Calculated properties

| Compound | Symmetry | System | Theory | Full width at half maximum of the emission band at 300 K for hole capture at charge 0 [eV] |
|---|---|---|---|---|
| Li4UO5 | I4/m | interstitial Li | r2SCAN with HSE06 band edges | 0.46 |